DFT results

* Cd4HgSe2Te3 [R3m], +2.4% uniaxial strain along [11-20]: GGA-PBEsol atomic volume 32 Å^3/atom
* Ti2Zr2S7Se [P3m1], on the lattice of Hf2Zr2S7Se: r2SCAN+D3(BJ) mean nearest-neighbor separation 2.530 Å, ⟨d_NN⟩ (Ti site, 6-fold coordination) 2.482 Å
* Ba3La3InO9 [R3]: SevenNet-l3i5 (machine-learned potential) polycrystalline shear modulus in the Voigt-Reuss-Hill approximation 26.07 GPa, Hill-averaged Young's modulus 71.24 GPa, C11 138.0 GPa, C12 71.36 GPa, C13 51.66 GPa, C33 173.8 GPa
* ScPb2TaO6 [I4/m], at 6 GPa: ωB97X calculated bandgap energy 8.5 eV
* TiNbN2 [P4/mmm], +0.8% biaxial strain in the (001) plane: vdW-DF-cx average DOS within approximately ±0.2 eV of the Fermi level 0.482 states/eV per atom, average Fermi velocity 7.622 10⁵ m/s, average in-plane stress (tensile positive) 5.657 GPa
* lead sulfide [Cmcm], at 4 GPa: r2SCAN+rVV10 cell length a 4.035 Å, b-axis length 11.27 Å, lattice parameter c 4.208 Å, ρ 8.307 g/cm³, mean nearest-neighbor separation 2.670 Å, minimum first-shell coordination distance d_min of Pb 2.670 Å; vs measured: PbS (cubic, Fm-3m) at ambient pressure: density 7.6 g/cm³ (298 K)
* pyrite-type GeN2, -2% uniaxial strain along [111]: r²SCAN strong-absorption edge at α = 10 × 10⁴ cm⁻¹ 4.130 eV, optical reflectivity at a wavelength of 589 nm 19.98 %, refractive index at 589 nm 2.617, extinction coefficient k at 589 nm 0.000, refractive index at 193 nm 3.341, extinction coefficient k at 193 nm 1.317
* In2Al3As3Bi2 [Imm2]: GGA-PBEsol atomic volume 28 Å^3/atom
* Mg3NbAu4 [P4/mmm]: SCAN heat of formation -0.6 eV per atom
* HfTa3Nb2Ru6 [P4mm]: GGA-PBEsol lowest optical phonon frequency at Γ (imaginary shown as negative) 37.08 cm⁻¹
* C3H9ClSi [P21/m], +1% biaxial strain in the (100) plane: r2SCAN+rVV10 calculated direct band gap 6.288 eV
* WMo4Al3 [I4/mcm]: PET-MAD-S 1.6 (machine-learned potential) atomic volume 15 Å^3/atom